First-principles data

(10-10) surface of β-Si3N4 bearing 4.5 NH2 and 4.5 NH per nm², after 0.8 NH2 per nm² were replaced by Cl, lateral cell area of 1.32 nm² by r2SCAN+rVV10 -> mean Bader charge before modification of surface Si bonded to 1 Cl of the added atoms 3.21 e, post-modification mean Bader charge of surface Si bound to 1 added Cl 3.17 e, average backbond length to N before the modification for surface Si bound to 1 of the added Cl (intact backbonds only) 1.733 Å, post-modification average Si–N back-bond distance (unbroken bonds) at surface Si sites with 1 added Cl 1.715 Å
S-covered Nb(110) at a coverage of 9.8 S atoms/nm², starting from the clean surface, lateral cell area of 0.92 nm² by r2SCAN+rVV10 (remark: a rebuilt layer, which a real surface needn't reach) -> mean Bader charge before modification of surface Nb bonded to 3 S of the added atoms -0.10 e, post-modification mean Bader charge of surface Nb bound to 3 added S 0.70 e, initial mean bond distance to back-bonded Nb neighbors, intact bonds, for surface Nb that takes up 3 added S 2.825 Å, average backbond length to Nb after the modification for surface Nb bound to 3 of the added S (intact backbonds only) 2.891 Å
Br-covered Mo(211) at a coverage of 16.5 Br atoms/nm², starting from the clean surface, lateral cell area of 0.97 nm² by r2SCAN+rVV10 (remark: a rebuilt layer, which a real surface needn't reach; r2SCAN+rVV10's magnetism here may be an artefact) -> initial mean Bader charge on lifted surface Mo with 4 bonds to added Br -0.16 e, Bader charge after modification (mean), lifted surface Mo bonded to 4 added Br 1.15 e, bond length d_avg before modification (unbroken backbonds to Mo neighbors, lifted surface Mo coordinated to 4 added Br) 2.723 Å, avg. d(Mo–Mo) of intact backbonds after modification (lifted surface Mo bound to 4 added Br) 3.101 Å
initially bare monoclinic WO3(001), after replacing 1.8 O per nm² by 2 Br each, 1.08 nm² cell by r2SCAN+rVV10 -> mean Bader charge before modification of surface W bonded to 1 Br of the added atoms 3.12 e, post-modification mean Bader charge of surface W bound to 1 added Br 3.02 e, average backbond length to O before the modification for surface W bound to 1 of the added Br (intact backbonds only) 1.929 Å, post-modification average W–O back-bond distance (unbroken bonds) at surface W sites with 1 added Br 1.913 Å
I-covered CoSi2(111), Si-Co-Si trilayer terminated (3.6 I per nm², starting from the bare surface), lateral cell area of 1.10 nm² by r2SCAN+rVV10 -> mean Bader charge before modification of surface Si bonded to 1 I of the added atoms 0.41 e, post-modification mean Bader charge of surface Si bound to 1 added I 0.59 e, average backbond length to Co before the modification for surface Si bound to 1 of the added I (intact backbonds only) 2.264 Å, post-modification average Si–Co back-bond distance (unbroken bonds) at surface Si sites with 1 added I 2.263 Å
initially bare rutile SnO2(110), after adsorbing 2.3 HBr per nm², 1.29 nm² cell by r2SCAN+rVV10 (remark: sensitive to the slab's thickness) -> mean Bader charge before modification of surface Sn bonded to 1 Br of the added atoms 2.53 e, post-modification mean Bader charge of surface Sn bound to 1 added Br 2.46 e, average backbond length to O before the modification for surface Sn bound to 1 of the added Br (intact backbonds only) 2.035 Å, post-modification average Sn–O back-bond distance (unbroken bonds) at surface Sn sites with 1 added Br 2.092 Å
Si0.5Ge0.5(100)-(2×1), with one H on each dimer atom, after adsorbing 19.6 O per nm², 1.23 nm² cell by r2SCAN+rVV10 (remark: a rebuilt layer, which a real surface needn't reach; one random arrangement of the alloy) -> mean Bader charge before modification of surface Ge bonded to 1 O of the added atoms -0.03 e, post-modification mean Bader charge of surface Ge bound to 1 added O 1.02 e, mean length of the intact back bonds to Ge, Si before the modification (surface Ge bonded to 1 O of the added atoms) 2.422 Å, mean length of the intact back bonds to Ge, Si after the modification (surface Ge bonded to 1 O of the added atoms) 2.434 Å
fluorinated MgO(111) with a bridging-F density of 13.1 nm⁻² and a HF coverage of 4.4 nm⁻², lateral cell area of 0.92 nm² by r2SCAN+rVV10 (remark: a rebuilt layer, which a real surface needn't reach) -> mean Bader charge before modification of surface O bonded to 1 H of the added atoms -1.73 e, post-modification mean Bader charge of surface O bound to 1 added H -1.50 e, average backbond length to Mg before the modification for surface O bound to 1 of the added H (intact backbonds only) 2.099 Å, post-modification average O–Mg back-bond distance (unbroken bonds) at surface O sites with 1 added H 2.100 Å
Ge(111) whose top Ge atoms each carry one Cl, after 0.8 O per nm² have adsorbed, lateral cell area of 1.25 nm² by r2SCAN+rVV10 (remark: a rebuilt layer, which a real surface needn't reach) -> mean Bader charge before modification of surface Ge bonded to 1 O of the added atoms 0.26 e, post-modification mean Bader charge of surface Ge bound to 1 added O 0.89 e, initial mean bond distance to back-bonded Ge neighbors, intact bonds, for surface Ge that takes up 1 added O 2.439 Å, average backbond length to Ge after the modification for surface Ge bound to 1 of the added O (intact backbonds only) 2.421 Å
hydroxylated monoclinic ZrO2(001), with 7.5 bridging OH per nm², after replacing 7.5 OH per nm² by Cl, 1.07 nm² cell by r2SCAN+rVV10 -> mean Bader charge before modification of surface Zr bonded to 2 Cl of the added atoms 2.66 e, post-modification mean Bader charge of surface Zr bound to 2 added Cl 2.60 e, average backbond length to O before the modification for surface Zr bound to 2 of the added Cl (intact backbonds only) 2.172 Å, post-modification average Zr–O back-bond distance (unbroken bonds) at surface Zr sites with 2 added Cl 2.103 Å
fluorinated anatase TiO2(101), with 5.2 terminal F and 5.2 bridging F per nm², after adsorbing 6.9 HF per nm², lateral cell area of 1.16 nm² by r2SCAN+rVV10 (remark: a rebuilt layer, which a real surface needn't reach) -> mean Bader charge before modification of surface Ti bonded to 1 F of the added atoms 2.38 e, post-modification mean Bader charge of surface Ti bound to 1 added F 2.40 e, bond distance before modification, averaged over the intact back bonds to the F and O neighbors of surface Ti that goes on to bind 1 added F 1.944 Å, average bond length d_avg of unbroken back bonds to F and O (modified surface, surface Ti bonded to 1 added F) 1.921 Å
hexagonal La2O3(0001) dosed from the pristine state to 1.7 adsorbed HBr per nm², lateral cell area of 1.20 nm² by r2SCAN+rVV10 -> mean Bader charge before modification of surface La bonded to 1 Br of the added atoms 2.09 e, post-modification mean Bader charge of surface La bound to 1 added Br 2.09 e, average backbond length to O before the modification for surface La bound to 1 of the added Br (intact backbonds only) 2.535 Å, post-modification average La–O back-bond distance (unbroken bonds) at surface La sites with 1 added Br 2.571 Å
GaN(10-10):OH,H (one OH per top Ga, one H per top N) + 2.0 HF nm⁻², lateral cell area of 0.99 nm² by r2SCAN+rVV10 (remark: a rebuilt layer, which a real surface needn't reach) -> mean Bader charge before modification of surface Ga bonded to 1 F of the added atoms 1.75 e, post-modification mean Bader charge of surface Ga bound to 1 added F 1.88 e, average backbond length to N before the modification for surface Ga bound to 1 of the added F (intact backbonds only) 1.945 Å, post-modification average Ga–N back-bond distance (unbroken bonds) at surface Ga sites with 1 added F 2.016 Å
S-covered Ru(10-10) at a coverage of 1.1 S atoms/nm², starting from the clean surface, lateral cell area of 0.92 nm² by r2SCAN+rVV10 (remark: r2SCAN+rVV10's magnetism here may be an artefact) -> mean Bader charge before modification of surface Ru bonded to 1 S of the added atoms -0.04 e, post-modification mean Bader charge of surface Ru bound to 1 added S 0.08 e, initial mean bond distance to back-bonded Ru neighbors, intact bonds, for surface Ru that takes up 1 added S 2.635 Å, average backbond length to Ru after the modification for surface Ru bound to 1 of the added S (intact backbonds only) 2.655 Å
reconstructed clean C54-TiSi2(001) after adsorption of 23.0 F per nm², lateral cell area of 1.57 nm² by r2SCAN+rVV10 (remark: a rebuilt layer, which a real surface needn't reach; r2SCAN+rVV10's magnetism here may be an artefact) -> initial mean Bader charge on lifted surface Si with 3 bonds to added F -0.56 e, bond length d_avg before modification (unbroken backbonds to Si neighbors, lifted surface Si coordinated to 3 added F) 2.591 Å, avg. d(Si–Si) of intact backbonds after modification (lifted surface Si bound to 3 added F) 2.306 Å
initially bare InP(110), after adsorbing 5.4 I per nm², 1.47 nm² cell by r2SCAN+rVV10 (remark: a rebuilt layer, which a real surface needn't reach) -> mean Bader charge before modification of surface In bonded to 1 I of the added atoms 0.90 e, post-modification mean Bader charge of surface In bound to 1 added I 0.97 e, average backbond length to P before the modification for surface In bound to 1 of the added I (intact backbonds only) 2.538 Å, post-modification average In–P back-bond distance (unbroken bonds) at surface In sites with 1 added I 2.550 Å
TiN (100) surface, bare before adsorption, with 5.6 × 10¹⁴ S atoms/cm² adsorbed, lateral cell area of 0.71 nm² by r2SCAN+rVV10 (remark: a rebuilt layer, which a real surface needn't reach) -> mean Bader charge before modification of surface Ti bonded to 1 S of the added atoms 1.84 e, post-modification mean Bader charge of surface Ti bound to 1 added S 1.93 e, average backbond length to N before the modification for surface Ti bound to 1 of the added S (intact backbonds only) 2.092 Å, post-modification average Ti–N back-bond distance (unbroken bonds) at surface Ti sites with 1 added S 2.183 Å
tetragonal SrTiO3(001) (SrO termination), clean at the outset, carrying 2.5 adsorbed HF per nm², lateral cell area of 1.21 nm² by r2SCAN+rVV10 -> mean Bader charge before modification of surface Sr bonded to 1 F of the added atoms 1.61 e, post-modification mean Bader charge of surface Sr bound to 1 added F 1.64 e, average backbond length to O before the modification for surface Sr bound to 1 of the added F (intact backbonds only) 2.671 Å, post-modification average Sr–O back-bond distance (unbroken bonds) at surface Sr sites with 1 added F 2.732 Å
4H polytype SiC(11-20), adsorbed Cl coverage 18.6 nm⁻² on the initially clean surface, lateral cell area of 1.07 nm² by r2SCAN+rVV10 (remark: a rebuilt layer, which a real surface needn't reach) -> initial mean Bader charge on lifted surface C with 1 bonds to added Cl -2.78 e, Bader charge after modification (mean), lifted surface C bonded to 1 added Cl -0.55 e, average pre-modification C–Si bond distance over the unbroken backbonds of lifted surface C coordinated to 1 added Cl 1.764 Å, mean d(C–Si) of intact back bonds after modification (lifted surface C bearing 1 added Cl) 1.879 Å
O-covered Ag(111) at a coverage of 1.2 O atoms/nm², starting from the clean surface, lateral cell area of 0.86 nm² by r2SCAN+rVV10 -> mean Bader charge before modification of surface Ag bonded to 1 O of the added atoms -0.02 e, post-modification mean Bader charge of surface Ag bound to 1 added O 0.21 e, initial mean bond distance to back-bonded Ag neighbors, intact bonds, for surface Ag that takes up 1 added O 2.881 Å, average backbond length to Ag after the modification for surface Ag bound to 1 of the added O (intact backbonds only) 2.923 Å
initially clean (100) surface of NbN after 2.6 N per nm² have each been replaced by 3 Cl, lateral cell area of 0.78 nm² by r2SCAN+rVV10 -> mean Bader charge before modification of surface Nb bonded to 1 Cl of the added atoms 1.81 e, post-modification mean Bader charge of surface Nb bound to 1 added Cl 1.76 e, average backbond length to N before the modification for surface Nb bound to 1 of the added Cl (intact backbonds only) 2.183 Å, post-modification average Nb–N back-bond distance (unbroken bonds) at surface Nb sites with 1 added Cl 2.185 Å
rearranged form of fluorinated α-Al2O3(1-102), with terminal F and bridging F, after adsorbing 3.3 HF per nm², lateral cell area of 1.22 nm² by r2SCAN+rVV10 (remark: a rebuilt layer, which a real surface needn't reach) -> initial mean Bader charge on lifted surface Al with 1 bonds to added F 2.62 e, Bader charge after modification (mean), lifted surface Al bonded to 1 added F 2.63 e, mean length of the intact back bonds to F, O before the modification (lifted surface Al bonded to 1 F of the added atoms) 1.809 Å, mean length of the intact back bonds to F, O after the modification (lifted surface Al bonded to 1 F of the added atoms) 1.817 Å
AlN(0001) with three F for every four top Al atoms, after adsorption of 2.0 HF per nm², lateral cell area of 1.00 nm² by r2SCAN+rVV10 (remark: a rebuilt layer, which a real surface needn't reach; the polar slab has an unscreened field) -> mean Bader charge before modification of surface Al bonded to 1 F of the added atoms 2.52 e, post-modification mean Bader charge of surface Al bound to 1 added F 2.54 e, bond distance before modification, averaged over the intact back bonds to the F and N neighbors of surface Al that goes on to bind 1 added F 1.911 Å, average bond length d_avg of unbroken back bonds to F and N (modified surface, surface Al bonded to 1 added F) 1.871 Å
initially bare GaAs(110), after adsorbing 4.4 F per nm², 1.35 nm² cell by r2SCAN+rVV10 (remark: a rebuilt layer, which a real surface needn't reach) -> initial mean Bader charge on lifted surface Ga with 3 bonds to added F 0.68 e, Bader charge after modification (mean), lifted surface Ga bonded to 3 added F 1.62 e, average pre-modification Ga–As bond distance over the unbroken backbonds of lifted surface Ga coordinated to 3 added F 2.417 Å, mean d(Ga–As) of intact back bonds after modification (lifted surface Ga bearing 3 added F) 2.409 Å
initially bare amorphous InGaZnO4, after adsorbing 3.4 HF per nm², 1.16 nm² cell by r2SCAN+rVV10 (remark: a rebuilt layer, which a real surface needn't reach; one patch of a glass that a learned potential made) -> mean Bader charge before modification of surface In bonded to 2 F of the added atoms 1.84 e, post-modification mean Bader charge of surface In bound to 2 added F 2.04 e, average backbond length to O before the modification for surface In bound to 2 of the added F (intact backbonds only) 2.123 Å, post-modification average In–O back-bond distance (unbroken bonds) at surface In sites with 2 added F 2.188 Å
initially bare Au(111), after adsorbing 1.1 F per nm², 0.87 nm² cell by r2SCAN+rVV10 -> mean Bader charge before modification of surface Au bonded to 1 F of the added atoms -0.03 e, post-modification mean Bader charge of surface Au bound to 1 added F 0.13 e, initial mean bond distance to back-bonded Au neighbors, intact bonds, for surface Au that takes up 1 added F 2.907 Å, average backbond length to Au after the modification for surface Au bound to 1 of the added F (intact backbonds only) 2.950 Å
initially bare ZrN(100), after adsorbing 19.1 S per nm², 0.84 nm² cell by r2SCAN+rVV10 (remark: a rebuilt layer, which a real surface needn't reach; the slab may be too thin) -> initial mean Bader charge on lifted surface Zr with 4 bonds to added S 1.96 e, Bader charge after modification (mean), lifted surface Zr bonded to 4 added S 2.22 e, average pre-modification Zr–N bond distance over the unbroken backbonds of lifted surface Zr coordinated to 4 added S 2.318 Å, mean d(Zr–N) of intact back bonds after modification (lifted surface Zr bearing 4 added S) 2.095 Å